LAK on r2SCAN geometries predicts that an O atom (bonded to 2 In and 1 Ga; 3.80 Å from the defect) at interstitial H (charge -1; as a hydroxyl; nearest metals Zn at 2.3 Å, Ga at 2.3 Å, In at 2.6 Å, In at 2.8 Å and In at 2.8 Å) in amorphous InGaZnO4 of low density (4.75 g/cm³) (remark: such values missed their lab check; a learned potential made the glass; it may ionize in a larger cell; metals trap two of the electrons, and in HSE06 such forms are almost never as stable as charge +1; includes a lasting rearrangement of the glass) has a quadrupole coupling C_Q of ¹⁷O of 4.23 MHz.
LAK on r2SCAN geometries gives an O atom (bonded to 2 In and 1 Ga; 3.63 Å from the defect) at interstitial H (charge -1; as H on metal; nearest metals Zn at 1.7 Å, In at 2.0 Å, In at 2.6 Å, Zn at 3.0 Å and Ga at 3.1 Å) in a-InGaZnO (In:Ga:Zn = 1:2:1) (remark: such values missed their lab check; a learned potential made the glass; usually not the lowest form at this charge) a quadrupole coupling C_Q of ¹⁷O of -4.34 MHz.
r²SCAN gives an O atom (bonded to 1 In and 3 Zn; 2.91 Å from the defect) at interstitial H (charge +1; as a hydroxyl; nearest metals Zn at 2.2 Å, In at 2.5 Å, In at 2.5 Å, Zn at 2.7 Å and In at 2.8 Å) in amorphous In-Zn oxide (In:Zn = 5:1) (remark: such values missed their lab check; a learned potential made the glass) a quadrupole coupling C_Q of ¹⁷O of -2.65 MHz and a field-gradient asymmetry η of 0.29.
r²SCAN predicts that an O atom (bonded to 3 In and 1 Ga; 2.38 Å from the defect) at an O vacancy holding two H (charge +2; as one H on metal and a hydroxyl; the missing O was bonded to 1 In and 2 Ga; nearest metals Ga at 1.7 Å, Ga at 2.2 Å, In at 2.4 Å, In at 3.2 Å and Ga at 3.4 Å) in a-InGaO (In:Ga = 3:1) (remark: such values missed their lab check; a learned potential made the glass; includes a lasting rearrangement of the glass) has a quadrupole coupling C_Q of ¹⁷O of -2.93 MHz and a field-gradient asymmetry η of 0.42.